Simulation summary

DFT (r2SCAN) gives the Al_Pt defect in MoPt2-type WPt₂ (sublattice concentration 1/18) an electronic DOS in a window of about ±0.4 eV centered on the Fermi energy of 0.511 states/eV per atom.
hybrid DFT (HSE06) gives the Cd_Au defect in beta-Ti₃Au (space group Pm-3n) (sublattice concentration 1/16) an electronic DOS in a window of about ±0.4 eV centered on the Fermi energy of 0.615 states/eV per atom.